CdSiAsP [No. 24], temp. 300 K
functional: r2SCAN meta-GGA
phonon frequency below which 50% of the heat is carried for a grain size of 100 nm: 51 1/cm
phonon frequency below which 90% of the heat is carried for a grain size of 100 nm: 172 1/cm

WMg<sub>3</sub>N<sub>4</sub> [No. 31], temp. 300 K
functional: r2SCAN meta-GGA
phonon frequency below which 50% of the heat is carried for a grain size of 100 nm: 107 1/cm
phonon frequency below which 90% of the heat is carried for a grain size of 100 nm: 276 1/cm

4H-aluminium nitride, temp. 300 K
functional: r2SCAN meta-GGA
phonon frequency below which 50% of the heat is carried for a grain size of 100 nm: 279 1/cm
phonon frequency below which 90% of the heat is carried for a grain size of 100 nm: 469 1/cm

Sn<sub>2</sub>OF<sub>5</sub> [No. 12], temp. 300 K
functional: r2SCAN meta-GGA
phonon frequency below which 50% of the heat is carried for a grain size of 100 nm: 55 1/cm
phonon frequency below which 90% of the heat is carried for a grain size of 100 nm: 284 1/cm

InCuSiSe<sub>4</sub> [No. 82], temp. 300 K
functional: r²SCAN+rVV10
phonon frequency below which 50% of the heat is carried for a grain size of 100 nm: 40 1/cm
phonon frequency below which 90% of the heat is carried for a grain size of 100 nm: 69 1/cm

Ba<sub>3</sub>SeS<sub>2</sub> [No. 164], temp. 300 K
functional: r²SCAN+rVV10
phonon frequency below which 50% of the heat is carried for a grain size of 100 nm: 60 1/cm
phonon frequency below which 90% of the heat is carried for a grain size of 100 nm: 99 1/cm

AgMnF6 [No. 2], at T = 300 K
functional: r²SCAN+U
phonon frequency below which 50% of the heat is carried for a grain size of 100 nm: 55 1/cm
phonon frequency below which 90% of the heat is carried for a grain size of 100 nm: 336 1/cm

YLaBa<sub>3</sub>S<sub>6</sub> [No. 167], temp. 300 K
functional: r²SCAN+rVV10
phonon frequency below which 50% of the heat is carried for a grain size of 100 nm: 48 1/cm
phonon frequency below which 90% of the heat is carried for a grain size of 100 nm: 159 1/cm

OsLiF<sub>6</sub> [No. 148], temp. 300 K
functional: r2SCAN meta-GGA
phonon frequency below which 50% of the heat is carried for a grain size of 100 nm: 44 1/cm
phonon frequency below which 90% of the heat is carried for a grain size of 100 nm: 230 1/cm

YAu<sub>2</sub>S<sub>4</sub>O<sub>16</sub> [No. 12], temp. 600 K
functional: r2SCAN meta-GGA
phonon frequency below which 50% of the heat is carried for a grain size of 100 nm: 50 1/cm
phonon frequency below which 90% of the heat is carried for a grain size of 100 nm: 535 1/cm

CaAlH5 [P21/c], at 300 K
functional: r2SCAN meta-GGA
phonon frequency below which 50% of the heat is carried for a grain size of 100 nm: 88 1/cm
phonon frequency below which 90% of the heat is carried for a grain size of 100 nm: 170 1/cm

PtRb<sub>2</sub>Se<sub>2</sub> [No. 71], temp. 600 K
functional: r²SCAN+rVV10
phonon frequency below which 50% of the heat is carried for a grain size of 100 nm: 46 1/cm
phonon frequency below which 90% of the heat is carried for a grain size of 100 nm: 109 1/cm

Fe<sub>2</sub>SrOS<sub>2</sub> [No. 59], temp. 300 K
functional: r2SCAN meta-GGA
phonon frequency below which 50% of the heat is carried for a grain size of 100 nm: 66 1/cm
phonon frequency below which 90% of the heat is carried for a grain size of 100 nm: 141 1/cm

AuPdTeO<sub>6</sub> [No. 15], temp. 300 K
functional: r2SCAN meta-GGA
phonon frequency below which 50% of the heat is carried for a grain size of 100 nm: 77 1/cm
phonon frequency below which 90% of the heat is carried for a grain size of 100 nm: 186 1/cm

AlScCu<sub>2</sub>O<sub>4</sub> [No. 164], temp. 600 K
functional: r2SCAN meta-GGA
phonon frequency below which 50% of the heat is carried for a grain size of 100 nm: 146 1/cm
phonon frequency below which 90% of the heat is carried for a grain size of 100 nm: 383 1/cm

Er2CuB4O10 [P21/c], at 600 K
functional: r2SCAN meta-GGA
phonon frequency below which 50% of the heat is carried for a grain size of 100 nm: 86 1/cm
phonon frequency below which 90% of the heat is carried for a grain size of 100 nm: 791 1/cm

MgBeTe2 [I-42d], at 300 K
functional: r²SCAN+rVV10
phonon frequency below which 50% of the heat is carried for a grain size of 100 nm: 71 1/cm
phonon frequency below which 90% of the heat is carried for a grain size of 100 nm: 109 1/cm

VCaSi<sub>2</sub>O<sub>6</sub> [No. 15], temp. 600 K
functional: r²SCAN+U
phonon frequency below which 50% of the heat is carried for a grain size of 100 nm: 118 1/cm
phonon frequency below which 90% of the heat is carried for a grain size of 100 nm: 449 1/cm

Ca<sub>3</sub>Sr<sub>2</sub>As<sub>4</sub> [No. 14], temp. 300 K
functional: r²SCAN+rVV10
phonon frequency below which 50% of the heat is carried for a grain size of 100 nm: 51 1/cm
phonon frequency below which 90% of the heat is carried for a grain size of 100 nm: 133 1/cm

VCa<sub>6</sub>N<sub>5</sub> [No. 193], temp. 300 K
functional: r2SCAN meta-GGA
phonon frequency below which 50% of the heat is carried for a grain size of 100 nm: 86 1/cm
phonon frequency below which 90% of the heat is carried for a grain size of 100 nm: 229 1/cm

GdSF [P4/nmm], at 600 K
functional: r2SCAN meta-GGA
phonon frequency below which 50% of the heat is carried for a grain size of 100 nm: 77 1/cm
phonon frequency below which 90% of the heat is carried for a grain size of 100 nm: 233 1/cm

SrZnV2O7 [P21/c], at 300 K
functional: r2SCAN meta-GGA
phonon frequency below which 50% of the heat is carried for a grain size of 100 nm: 55 1/cm
phonon frequency below which 90% of the heat is carried for a grain size of 100 nm: 171 1/cm

Ca<sub>3</sub>Li<sub>4</sub>Si<sub>2</sub>N<sub>6</sub> [No. 12], temp. 300 K
functional: r2SCAN meta-GGA
phonon frequency below which 50% of the heat is carried for a grain size of 100 nm: 130 1/cm
phonon frequency below which 90% of the heat is carried for a grain size of 100 nm: 425 1/cm

Ta<sub>2</sub>Ni<sub>2</sub>Mg<sub>2</sub>O<sub>9</sub> [No. 165], temp. 300 K
functional: r²SCAN+U
phonon frequency below which 50% of the heat is carried for a grain size of 100 nm: 75 1/cm
phonon frequency below which 90% of the heat is carried for a grain size of 100 nm: 176 1/cm

BeZnSe<sub>2</sub> [No. 33], temp. 600 K
functional: r2SCAN meta-GGA
phonon frequency below which 50% of the heat is carried for a grain size of 100 nm: 62 1/cm
phonon frequency below which 90% of the heat is carried for a grain size of 100 nm: 165 1/cm

CoCuO<sub>3</sub> [No. 148], temp. 600 K
functional: r²SCAN+U
phonon frequency below which 50% of the heat is carried for a grain size of 100 nm: 134 1/cm
phonon frequency below which 90% of the heat is carried for a grain size of 100 nm: 265 1/cm

α-PbO2-type germanium(IV) oxide [No. 60], temp. 600 K
functional: r2SCAN meta-GGA
phonon frequency below which 50% of the heat is carried for a grain size of 100 nm: 149 1/cm
phonon frequency below which 90% of the heat is carried for a grain size of 100 nm: 418 1/cm

RuFeMg<sub>2</sub>O<sub>6</sub> [No. 146], temp. 300 K
functional: r²SCAN+U
phonon frequency below which 50% of the heat is carried for a grain size of 100 nm: 111 1/cm
phonon frequency below which 90% of the heat is carried for a grain size of 100 nm: 215 1/cm

TiGeTe6 [C2/m], at 300 K
functional: r²SCAN+rVV10
phonon frequency below which 50% of the heat is carried for a grain size of 100 nm: 42 1/cm
phonon frequency below which 90% of the heat is carried for a grain size of 100 nm: 95 1/cm

AlAgCl<sub>5</sub> [No. 15], temp. 300 K
functional: r²SCAN+rVV10
phonon frequency below which 50% of the heat is carried for a grain size of 100 nm: 36 1/cm
phonon frequency below which 90% of the heat is carried for a grain size of 100 nm: 217 1/cm

TeSe [P1], at 600 K
functional: r²SCAN+rVV10
phonon frequency below which 50% of the heat is carried for a grain size of 100 nm: 33 1/cm
phonon frequency below which 90% of the heat is carried for a grain size of 100 nm: 56 1/cm

YbRbO<sub>2</sub> [No. 166], temp. 600 K
functional: r2SCAN meta-GGA
phonon frequency below which 50% of the heat is carried for a grain size of 100 nm: 90 1/cm
phonon frequency below which 90% of the heat is carried for a grain size of 100 nm: 166 1/cm